Task: estimate the EAM (force field) result for Fe3CoPdCu [#38].
Answer: G_VRH 41.18 GPa and VRH-averaged elastic modulus E 112.5 GPa